{"compound": "bare Ir(111) surface", "system": "surface Ir atom (bonded to H and 9 Ir, and to N of the adsorbate; 0.1 Å above the adsorbate-free surface's top heavy atom) beside the adsorbed product of the step NMe2* → MeN=CH2* + H* (earlier: NMe2 is adsorbed alone), 0.98 nm⁻² coverage", "method": "r²SCAN+rVV10", "remark": "the product may have lower forms", "bond length d(Ir-H) [Å]": 1.87, "Ir-Ir bond length (min) [Å]": 2.65, "maximum bond distance r_max(Ir–Ir) [Å]": 2.84, "d(Ir–N_ads) [Å]": 2.10}